| Formula | Space group | Theory | Imaginary part of the interband dielectric function at 0.5 eV | Imaginary part of the interband dielectric function at 0.75 eV | Imaginary part of the interband dielectric function at 1 eV | Imaginary part of the interband dielectric function at 1.25 eV | Imaginary part of the interband dielectric function at 1.5 eV | Imaginary part of the interband dielectric function at 2 eV |
|---|---|---|---|---|---|---|---|---|
| LaMg3Ag2 | C2/m | DFT-r2SCAN | 119 | 67 | 36 | 21 | 17 | 13 |
| Al7ZnSr2 | P-4m2 | DFT-r2SCAN | 40 | 33 | 21 | 19 | 20 | 32 |